Formula & Symmetry & Functional & Result \\
\hline
Zn$_3$STe$_2$ & No. 44 & r2SCAN+SOC & hole effective mass m$_h$* harmonically averaged over directions 0.243 m₀ \\
NaAcPb2Se3S & #44 & r²SCAN & hole effective mass m$_h$* harmonically averaged over directions 0.280 m₀; mixing energy relative to NaAcPb$_2$S$_4$ and NaAcPb$_2$Se$_4$ in the I-4m2 structure 0.199 meV per atom \\